{"formula": "TiCrSi3C5", "sg": "No. 156", "case": "+0.5% biaxial strain in the (0001) plane", "xc": "r2SCAN+rVV10", "maximum site-projected spin moment [Bohr magnetons]": 1.813, "E_strained − E_unstrained [meV/atom]": 0.795, "mean in-plane normal stress in the tension-positive convention [GPa]": 2.290}